DFT results

Crystal & Symmetry & Case & Functional & Remark & Result \\
\hline
S4SnTi & P3m1, trigonal & [11-20] axis strained uniaxially by -0.75% & PBE+D3(BJ) & - & average volume per atom 21 A^3/atom \\
Bi5Ga & P-62m, hexagonal & - & DFT-PBE & - & ΔEf 0.1 eV/atom \\
phi-AgIn2 & - & +2.4% (100) biaxial strain & MACE-MPA-0 (machine-learned potential) & - & energy relative to the unstrained structure 3.705 meV atom⁻¹; average in-plane stress (tensile positive) 1.009 GPa \\
ordered Ge0.875Sn0.125 & P3m1, trigonal & biaxially strained by +3% in the (0001) plane, cell otherwise fixed & DFT-PBE & - & minimum optical phonon frequency ω_min at the Γ point (imaginary modes negative) 40.44 cm^-1 \\
ordered Sn0.5Ge0.5 & F-43m, cubic & - & DFT-PBEsol & - & G_Hill 30.38 GPa; polycrystalline Young's modulus (Hill) 76.41 GPa; energy difference ΔE with respect to the P-3m1 phase -93.49 meV atom⁻¹; Poisson's ratio from the Hill-averaged bulk and shear moduli 0.257; Vickers hardness predicted by an empirical model 4.588 GPa; longitudinal wave speed cL in a polycrystal 4.088 km s⁻¹ \\
WSe2 & - & sheet & LAK & - & CBM depth below vacuum 3.6 eV \\
PbSiGe2 & P3m1 & - & PET-MAD-S 1.6 (machine-learned potential) & - & average volume per atom 26 A^3/atom \\
SrHfCo2Ga10 & Pmmm & - & MACE-MPA-0 (machine-learned potential) & - & G_Hill 50.00 GPa; polycrystalline Young's modulus (Hill) 124.5 GPa \\
GeIrNi3Si3 & Pm, monoclinic & - & DFT-PBE & doubtful: it includes the strain energy of another functional's geometry & ΔEf -0.5 eV/atom \\
CCrMoN & P-6m2, hexagonal & - & DFT (LDA) & - & electronic DOS in a window of about ±0.2 eV centered on the Fermi energy 0.377 states/eV per atom \\
AlIn4N8Y3 & C222, orthorhombic & [100] axis strained uniaxially by +4.5% & HSE06@PBE & - & calculated band gap 1.8 eV \\
Co2O8TiW & Amm2, orthorhombic & - & DFT-PBE & not the ground state & theoretical density 5.003 g/cm^3; mean nearest-neighbour distance 1.802 Å; a-axis lattice constant 6.490 Å; unit-cell parameter b 5.765 Å; cell parameter along the c axis 8.473 Å; average Ti-site bond length (4 nearest neighbors) 1.832 Å \\
LiO4V2 spinel & - & [001] axis strained uniaxially by -4.5% & SCAN & - & electronic DOS in a window of about ±0.4 eV centered on the Fermi energy 0.300 states/eV per atom; spin polarization near the Fermi level 91.70 %; largest local spin magnetic moment μ_spin 1.406 μ_B \\
AsLiO6Zr2 & P4/mmm, tetragonal & - & AM05 & doubtful & hole eff. mass (directional harmonic avg.) 1.785 m_e \\
Al3Ni3YZr2 & Cm, monoclinic & - & DFT (LDA) & - & calculated band gap 0.0 eV \\
BeBrCl & Ima2, orthorhombic & uniaxial strain ∥ [001]: +2%, transverse dimensions constant & PBE+D3(BJ) & doubtful & hole eff. mass (directional harmonic avg.) 3.235 m_e \\